{"formula": "monoclinic K2BH4", "sg": "P21/m", "xc": "r2SCAN", "remark": "the crystal is unstable", "ΔE for H2 release [eV per molecule]": 1.09}